Q: What does PBE give for TaNbV2O8 [P-1] (remark: doubtful: the cell and its end members may not have kept one structure)?
A: The energy relative to the composition-weighted average of TaNb<sub>3</sub>O<sub>8</sub> and TaV<sub>3</sub>O<sub>8</sub> in their C2/m forms is -53.79 meV/atom.